Computed values

With r2SCAN-L, we obtain for TiMoSi4 (C2/m) a theoretical electronic band gap of 0.00 eV.
With HSE06, we obtain for monoclinic MgAgCl<sub>3</sub> (P2<sub>1</sub>/m, no. 11) a theoretical electronic band gap of 4.33 eV.
With HSE06, we obtain for the (010) surface of Hf3ZrC2N2 (C2/m) (6.5 Å film) a theoretical electronic band gap of 0.00 eV.
With HSE06, we obtain for the (110) surface plane of tetragonal SrMg<sub>3</sub>La<sub>2</sub> (P4/mmm, no. 123) (8.4 Å thick film) a theoretical electronic band gap of 0.00 eV.